First-principles data

Within RPBE at r2SCAN's lattice, a Na–vacancy defect pair (Na_Zn–v_O) in wurtzite zinc oxide (Cs geometry, charge q = -1) is found to have a ⟨d(Na–O)⟩ over 3 O neighbors of the defect Na of 2.160 Å.